Simulation summary

crystal	space group	system	theory	remark	result
HfZr2TaS8	P2	sheet, 1 layer	optB88-vdW	-	DOS near EF (about ±0.2 eV) 0.347 states/eV per atom
γ-titanium monoaluminide (110) surface	-	slab thickness = 14.0 Å	DFT-PBEsol	-	DOS near EF (about ±0.2 eV) 0.995 states/eV per atom
titanium digermanide	-	(001)-cut slab, roughly 11 Å in thickness, outermost Ti sites occupied by Nb	DFT (LDA)	-	DOS near EF (about ±0.2 eV) 0.828 states/eV per atom
AgCuNiSn	Pmn21	(100) surface, 6.7 Å film	DFT-PBE	-	DOS near EF (about ±0.2 eV) 0.622 states/eV per atom
Co2NiSi6	Immm	-	WC	-	DOS near EF (about ±0.2 eV) 0.209 states/eV per atom
PdNiSi₂ (100) surface	Pmn2₁	slab thickness = 5.1 Å	DFT-PBEsol	doubtful	DOS near EF (about ±0.2 eV) 0.388 states/eV per atom
titanium(II) sulfide	-	(11-20)-cut slab, with a thickness of about 11 Å	DFT (LDA)	-	DOS near EF (about ±0.2 eV) 0.819 states/eV per atom
CoCu₂ (001) surface	I4/mmm	slab thickness = 11.2 Å	DFT-PBE	-	DOS near EF (about ±0.2 eV) 0.902 states/eV per atom; DOS spin polarization near EF -61.79 %; maximum site-projected spin moment 1.679 Bohr magnetons
TiVGeSi₃ (100) surface	C2	slab thickness = 8.2 Å	DFT-PBE	-	DOS near EF (about ±0.2 eV) 0.632 states/eV per atom
B2 BeCo (110) surface	-	slab thickness = 14.5 Å	DFT-PBEsol	-	DOS near EF (about ±0.2 eV) 0.999 states/eV per atom; DOS spin polarization near EF -50.02 %; maximum site-projected spin moment 0.854 Bohr magnetons
Zr₂AlN (10-10) surface	P6₃/mmc	slab thickness = 5.6 Å	DFT-PBEsol	-	DOS near EF (about ±0.2 eV) 0.754 states/eV per atom
lutetium monobismuthide	-	(001)-cut slab, with a thickness of about 12 Å	PBE+D3(BJ)	-	DOS near EF (about ±0.2 eV) 0.126 states/eV per atom
delta-TiH2	Fm-3m	-	DFT-r2SCAN	-	DOS near EF (about ±0.2 eV) 0.542 states/eV per atom; mean magnitude of the group velocity on the Fermi surface 1.999 10⁵ m/s
CrB-type HfNi (001) surface	-	slab thickness = 10.0 Å	DFT-PBEsol	-	DOS near EF (about ±0.2 eV) 0.778 states/eV per atom
ZrNbN₂ (11-20) surface	P-6m2	slab thickness = 6.1 Å	AM05	-	DOS near EF (about ±0.2 eV) 0.538 states/eV per atom
ruthenium metal (0001) surface	-	slab thickness = 6.4 Å	DFT-r2SCAN	-	DOS near EF (about ±0.2 eV) 0.874 states/eV per atom
zirconium monosulfide (001) surface	P4/nmm	slab thickness = 21.4 Å	DFT-PBE	-	DOS near EF (about ±0.2 eV) 0.568 states/eV per atom
palladium (110) surface	-	slab thickness = 4.2 Å	DFT-PBEsol	-	DOS near EF (about ±0.2 eV) 2.748 states/eV per atom
TaW	Cmme	-	r2SCAN+rVV10	-	DOS near EF (about ±0.2 eV) 0.685 states/eV per atom; mean magnitude of the group velocity on the Fermi surface 6.015 10⁵ m/s
TiPtSe₂Te₂	Pm	2D slab, 1-layer slab	DFT (LDA)	-	DOS near EF (about ±0.2 eV) 0.324 states/eV per atom
BeNi	-	(110)-cut slab, roughly 11 Å in thickness, outermost Be sites occupied by Ti	DFT-PBEsol	-	DOS near EF (about ±0.2 eV) 0.710 states/eV per atom
TaWMo (010) surface	Cmmm	slab thickness = 13.5 Å	DFT-PBE	-	DOS near EF (about ±0.2 eV) 0.653 states/eV per atom
θ-Al₂Cu (100) surface	-	slab thickness = 9.1 Å	PBEsol+D3(BJ)	doubtful	DOS near EF (about ±0.2 eV) 0.385 states/eV per atom
AlB₂N₂P	Imm2	-	PBE+D3	-	DOS near EF (about ±0.2 eV) 0.092 states/eV per atom